DFT results

| Compound | Space group | Method | Shear modulus (Hill average) [GPa] | Young's modulus (Hill average) [GPa] | Elastic constant C11 [GPa] | Elastic constant C12 [GPa] | Elastic constant C13 [GPa] | Elastic constant C33 [GPa] |
|---|---|---|---|---|---|---|---|---|
| Ca2Ni3CuSnSi | No. 156 | MACE-MPA-0 (machine-learned potential) | 33.43 | 85.38 | 158.3 | 66.17 | 25.34 | 77.12 |